uranium sesquinitride (P-3m1, trigonal) by r2SCAN => ε_1 at 633 nm 8.4, ε_2 at 633 nm 3.7
SrYAu2Ga2 (P-3m1) by r2SCAN => ε_1 at 633 nm -5.7, ε_2 at 633 nm 17
Ru3GaGe2 (P4/mmm, tetragonal) by r2SCAN => ε_1 at 633 nm 7.2, ε_2 at 633 nm 12
Sr3Ni2As4 (C2/m, monoclinic) by r2SCAN => ε_1 at 633 nm 1.0, ε_2 at 633 nm 17
La3RhAuO (P2_1/m, monoclinic) by r2SCAN => ε_1 at 633 nm -0.90, ε_2 at 633 nm 11
ZrRh2 (P6_3/mmc, hexagonal) by r2SCAN => ε_1 at 633 nm 15, ε_2 at 633 nm 34
V6PtGe (Pm-3, cubic) by r2SCAN => ε_1 at 633 nm -9.6, ε_2 at 633 nm 38
HgGeSe (C2/m, monoclinic) by r²SCAN+rVV10 => ε_1 at 633 nm 11, ε_2 at 633 nm 9.4
ZrPd6Si4 (P-6m2, hexagonal) by r2SCAN => ε_1 at 633 nm 3.7, ε_2 at 633 nm 18
Ca2Pt4GaGe3 (P-4m2, tetragonal) by r2SCAN => ε_1 at 633 nm -11, ε_2 at 633 nm 14
Ru4Al3Si (R-3m, rhombohedral) by r2SCAN => ε_1 at 633 nm -0.36, ε_2 at 633 nm 3.2
LaNiIn3 (I4mm, tetragonal) by r2SCAN => ε_1 at 633 nm 1.9, ε_2 at 633 nm 20